DFT results

intermetallic Zr2ZnAl, thin (010)-oriented layer, roughly 8 angstroms thick, using the ordered phase's crystallographic axes by optPBE-vdW -> electronic DOS in a window of about ±0.2 eV centered on the Fermi energy 1.284 states/eV per atom
Sr2Au2Bi (Cmmm) by PET-OMat-S (machine-learned potential) -> lowest Γ-point phonon frequency excluding acoustic modes (imaginary reported as negative) 45.48 cm⁻¹